When an interstitial H2 molecule in amorphous In-Ga-Zn oxide (In:Ga:Zn = 3:2:1) (mean over sites beside voids) is calculated with DD-PBE0 + transition-state theory with r2SCAN prefactors (remark: a learned potential made the glass; not checked against measurements), the log10 of the lowest-barrier hop rate per second for H$_{2}$ migration, charge 0, at 100 °C is -3.2, the log10 of the lowest-barrier hop rate per second for H$_{2}$ migration, charge 0, at 250 °C is 1.2 and the log10 of the lowest-barrier hop rate per second for H$_{2}$ migration, charge 0, at 400 °C is 3.7.
When H_i in amorphous InGaZnO$_{4}$ generated with a cooling rate of 3 K/ps (averaged over sites) is calculated with HSE06 + transition-state theory with r2SCAN prefactors (remark: a learned potential made the glass; not checked against measurements), the log10(rate/s⁻¹) at T = 100 °C, Grotthuss-type proton hop from O to O with the lowest barrier, charge +1 is 5.0, the log10(rate/s⁻¹) at T = 250 °C, Grotthuss-type proton hop from O to O with the lowest barrier, charge +1 is 7.2 and the log10(rate/s⁻¹) at T = 400 °C, Grotthuss-type proton hop from O to O with the lowest barrier, charge +1 is 8.4.
When H_O in a-GaZnO (Ga:Zn = 1:1) (averaged over sites) is calculated with HISS + transition-state theory with r2SCAN prefactors (remark: a learned potential made the glass; not checked against measurements), the log10 of the hop rate (s⁻¹) for the lowest-barrier H jump between metal atoms, charge state +1, 100 °C is -13.4, the log10 of the hop rate (s⁻¹) for the lowest-barrier H jump between metal atoms, charge state +1, 250 °C is -5.8 and the log10 of the hop rate (s⁻¹) for the lowest-barrier H jump between metal atoms, charge state +1, 400 °C is -1.5.
We ran HSE06 (relaxed in HSE06) + transition-state theory with r2SCAN prefactors on a-In-Ga-Zn-O (In:Ga:Zn = 1:3:6) containing an H_i defect (averaged over sites) (remark: a learned potential made the glass; not checked against measurements; in r2SCAN it would probably ionise first at some sites) and found that its log10 of the hop rate (s⁻¹) for the lowest-barrier H jump between metal atoms, charge state -1, 100 °C is 2.8, its log10 of the hop rate (s⁻¹) for the lowest-barrier H jump between metal atoms, charge state -1, 250 °C is 5.7 and its log10 of the hop rate (s⁻¹) for the lowest-barrier H jump between metal atoms, charge state -1, 400 °C is 7.3.